DFT results

We ran LDA on Mg-Sn codoped zincblende GaN with 12.5% and 12.5% of the cations replaced, respectively (fully relaxed Ga<sub>36</sub>Mg<sub>6</sub>Sn<sub>6</sub>N<sub>48</sub> supercell, one special quasi-random structure) (remark: not checked against measurements) and found that its lattice parameter a is 4.535 Å.
We ran r²SCAN on zinc blende Zn0.67Mg0.33O with La on 12.5% of the cation sites and compensating vacancies on 6.25% of the cation sites (stress-free, one quasi-random Zn23Mg16La6O48 cell) (remark: not checked against measurements) and found that its lattice parameter a is 4.633 Å.